{"formula": "amorphous SiO2 with 4.1 OH per nm²", "case": "etch step (*O)3Si(OH) + HF(g) + HF(g) → (*O)2SiF(OH) + *OH + HF(g) (HF breaking the Si-O back bond, with a second HF as the proton's relay), at a site where one Si atom starts bonded to O at 1.59, O at 1.61, O at 1.64, O at 1.65 Å, 1.45 nm² cell", "xc": "ωB97M-V//r2SCAN+rVV10 with a CCSD(T) cluster correction", "remark": "not checked against measurements; one patch of a glass that a learned potential made; one site of one small amorphous model; the surface is metastable, as it has a lower form", "co-adsorption energy of both molecules before reaction (negative if bound) [eV]": -1.08, "reaction energy (from the separated reactants to the separated products) [eV]": -0.11, "reaction energy (from the separated reactants to the adsorbed products, before desorption) [eV]": -0.40}